## the Σ9 (221)[1-10] symmetric tilt grain boundary in fcc Ag, pulled along its normal at 0 K with the lateral lattice held, 80-site bicrystal 5.8 Å across at its narrowest with boundaries 14 Å apart, 450 eV cutoff, strain counted from the clean bicrystal's length, tension positive
r²SCAN results
normal stress under 0% tensile strain: -0.1 GPa
normal stress under 3% tensile strain: 3.4 GPa
normal stress under 6% tensile strain: 5.6 GPa
normal stress under 9% tensile strain: 7.5 GPa

## symmetric [1-100]-tilt grain boundary on (11-21) in hcp Ti, laterally clamped tension normal to the boundary at 0 K, bicrystal with 36 sites, least width 5.1 Å, boundary spacing 13 Å, 450 eV energy cutoff, clean bicrystal length as gauge length, tension counted positive
RPBE results
remark: a lower structure of the boundary may exist; the cell's two boundaries interact; not fully relaxed
normal stress under 33% tensile strain: 11.2 GPa

## bulk bcc Mo without defects, stretched perpendicular to the (332) plane at 0 K, zero lateral and shear strain, smallest unit cell, which cannot slip, positive values tensile
r²SCAN results
normal stress under 34.5% tensile strain: 45.8 GPa
normal stress under 35.25% tensile strain: 45.7 GPa
normal stress under 36% tensile strain: 45.7 GPa
normal stress under 39% tensile strain: 45.2 GPa
normal stress under 42% tensile strain: 44.6 GPa

## Σ9 (221)[1-10] symmetric tilt grain boundary in face-centred cubic Cu with Pb replacing Cu at the boundary, 1 Pb atom per 0.39 nm² of GB, loaded normal to the GB at 0 K, lateral dimensions fixed, 80-site bicrystal, minimum width 5.1 Å, GB spacing 12 Å, strain relative to the clean bicrystal length, tension positive
RPBE results
normal stress under 0% tensile strain: -4.1 GPa
normal stress under 3% tensile strain: -0.5 GPa
normal stress under 6% tensile strain: 2.7 GPa
normal stress under 9% tensile strain: 5.7 GPa
normal stress under 12% tensile strain: 8.0 GPa
normal stress under 12.75% tensile strain: 8.4 GPa